First-principles data

hexagonal Sc7P3 in P6_3mc, no. 186 | DFT-r2SCAN | nearest neighbours (Sc–P): 2.63 Å
orthorhombic CaV2O4 in C222_1, no. 20 | r2SCAN+U | nearest neighbours (V–O): 1.93 Å | nearest neighbours (Ca–O): 2.31 Å
L10-ordered MnGa | DFT-r2SCAN | nearest neighbours (Mn–Ga): 2.68 Å
monoclinic Eu2(CN2)Cl2 in C2/m, no. 12 | DFT-r2SCAN | nearest neighbours (C–N): 1.23 Å | nearest neighbours (Eu–N): 2.58 Å | nearest neighbours (Eu–Cl): 2.98 Å
tetragonal BaNdMn2O5 in P4/mmm, no. 123 | r2SCAN+U | nearest neighbours (Mn–O): 2.02 Å | nearest neighbours (Nd–O): 2.49 Å | nearest neighbours (Ba–O): 2.82 Å
orthorhombic NaP in P2_12_12_1, no. 19 | DFT-r2SCAN | nearest neighbours (P–P): 2.22 Å | nearest neighbours (Na–P): 2.87 Å
rhombohedral MoSiP3O11 in R-3c, no. 167 | r2SCAN+U | nearest neighbours (P–O): 1.49 Å | nearest neighbours (Si–O): 1.59 Å | nearest neighbours (Mo–O): 2.11 Å
SrLaGaO4 in I4mm | DFT-r2SCAN | nearest neighbours (Ga–O): 1.93 Å | nearest neighbours (La–O): 2.39 Å | nearest neighbours (Sr–O): 2.43 Å